{"formula": "Zn2CuAg", "sg": "Imma", "xc": "LDA", "remark": "doubtful: the cell and its end members may not have kept one structure", "alloy formation enthalpy from the Fd-3m parent compounds ZnAg and ZnCu [meV atom⁻¹]": 29.69}